Computed values

Formula, Functional, Remark, "E_d (hopping, easiest direction) [eV]"
rhenium adatom on tantalum (110), RPBE, the same calculation in r2SCAN+rVV10 missed its lab check on barriers, 0.858
chromium adatom on magnesium (0001), RPBE, the same calculation in r2SCAN+rVV10 missed its lab check on barriers, 0.001